{"compound": "C12H24Ca2CoN6O24", "space_group": "P-1", "method": "r2SCAN+U+rVV10", "average spin moment per Co atom including induced moments [μ_B]": 3}
{"compound": "Ca2AlTaO6", "space_group": "I4/m", "method": "r2SCAN + spin-orbit coupling", "VB spin splitting [meV]": 0.00, "VB spin-splitting coefficient α [eV Å]": 0.00, "spin-orbit split-off energy of the conduction band [eV]": 0.35, "conduction band spin-splitting energy [meV]": 0.00, "k-linear conduction-band spin-splitting coefficient [eV Å]": 0.00}